According to DFT-PBEsol, Cs2AgCoI5Cl in Cm has a formation energy per atom of -0.92 eV per atom.

At the DFT-PBEsol level, V3CoNi2Si3 in P3m1, #156 shows a formation energy per atom of -0.14 eV per atom.

According to r²SCAN+rVV10, Sc2FePt in P4/mmm, #123 has a formation energy per atom of -0.64 eV per atom.

According to DFT (r2SCAN), Ni2Fe2Co2Pd in Pm, #6 (remark: doubtful: it includes the strain energy of another functional's geometry) has a formation energy per atom of 0.04 eV per atom.

At the r²SCAN+D3(BJ)-ATM level, LaScTiIr2 in I-4m2, #119 shows a formation energy per atom of -0.85 eV per atom.

According to optB86b-vdW, TiRh2 in Pnma, #62 (remark: doubtful: it includes the strain energy of another functional's geometry) has a formation energy per atom of -0.73 eV per atom.

According to DFT-PBEsol, Ca8SnPbO10 in P4, #75 has a formation energy per atom of -2.65 eV per atom.

According to optB88-vdW, a 2D sheet of TiSnSSe3 in Cm, #8 (1 layer thick) (remark: doubtful: it includes the strain energy of another functional's geometry) has a formation energy per atom of -0.70 eV per atom.

At the vdW-DF3-opt1 level, ZnCdGe2As4 in P1 (remark: doubtful: it includes the strain energy of another functional's geometry) shows a formation energy per atom of -0.07 eV per atom.

At the PET-OMat-S (machine-learned potential) level, ordered Al0.125In0.375Ga0.5P0.75Sb0.25 in Pm, #6 shows a formation energy per atom of -0.26 eV per atom.

According to PET-OMat-S (machine-learned potential), RhPd8 in I4/mmm has a formation energy per atom of 0.02 eV per atom.

At the hybrid DFT (HSE06) level, SrCuZnGe2 in P4/nmm, #129 (remark: doubtful: it includes the strain energy of another functional's geometry) shows a formation energy per atom of -0.33 eV per atom.

At the rev-vdW-DF2 level, ordered Ga0.5Al0.25In0.25Te0.25Se0.25S0.5 in Cm, #8 shows a formation energy per atom of -0.59 eV per atom.

According to DFT (r2SCAN), LaIn2BiSe4 in P2/m, #10 has a formation energy per atom of -0.98 eV per atom.

According to MS1, HfZrNi2GaSb in Fdd2 (remark: doubtful: it includes the strain energy of another functional's geometry) has a formation energy per atom of -0.77 eV per atom.

At the hybrid DFT (HSE06) level, NiAu2 in I4/mmm, #139 (remark: doubtful: it includes the strain energy of another functional's geometry) shows a formation energy per atom of 0.14 eV per atom.

According to hybrid DFT (HSE06), LaO2 in Immm has a formation energy per atom of -2.92 eV per atom.

According to PET-OMat-S (machine-learned potential), Y2Co2In in P4/mbm, #127 has a formation energy per atom of -0.30 eV per atom.

At the hybrid DFT (HSE06) level, FeZn in P4/mmm, #123 (remark: doubtful: it includes the strain energy of another functional's geometry) shows a formation energy per atom of 0.05 eV per atom.

According to MACE-MPA-0 (machine-learned potential), Sc3HfO6 in P2_1/m, #11 has a formation energy per atom of -3.53 eV per atom.

According to DFT (r2SCAN), W4ReMo3Sn4 in Amm2, #38 has a formation energy per atom of 0.06 eV per atom.

According to hybrid DFT (HSE06), Ba2Na2SeSF2 in Imma, #74 has a formation energy per atom of -2.51 eV per atom.

According to DFT (LDA), Sn3Ge5Si4 in Pm has a formation energy per atom of 0.08 eV per atom.

At the DFT-PBEsol level, Mn2Fe7Co in P1, #1 shows a formation energy per atom of 0.04 eV per atom.

At the DFT-PBEsol level, Gd4RhIn in F-43m, #216 shows a formation energy per atom of -0.53 eV per atom.

According to SevenNet-l3i5 (machine-learned potential), MgCdCu3Ga in P6_3mc, #186 has a formation energy per atom of -0.16 eV per atom.

According to hybrid DFT (HSE06), NiV2F12 in P-1 (remark: doubtful: it includes the strain energy of another functional's geometry) has a formation energy per atom of -2.71 eV per atom.

At the PET-MAD-S 1.6 (machine-learned potential) level, Cu4BeZnGe2Se6Te2 in Pm, #6 shows a formation energy per atom of -0.37 eV per atom.

At the DFT (r2SCAN) level, ordered Ti0.75Zr0.25O2 in I-42m, #121 (remark: doubtful) shows a formation energy per atom of -3.34 eV per atom.

According to PET-MAD-S 1.6 (machine-learned potential), WTa5Nb in Cm, #8 has a formation energy per atom of -0.02 eV per atom.

According to hybrid DFT (HSE06), InAlO3 in R3c, #161 has a formation energy per atom of -2.33 eV per atom.

According to DFT (LDA), TiRh5 in Cmmm, #65 (remark: doubtful: it includes the strain energy of another functional's geometry) has a formation energy per atom of -0.41 eV per atom.